Calculations on monoclinic C<sub>4</sub>H<sub>18</sub>Cl<sub>3</sub>GdN<sub>6</sub>O<sub>8</sub> (C2/c) with r2SCAN+rVV10 yield a net spin moment of 0.17 μB per atom.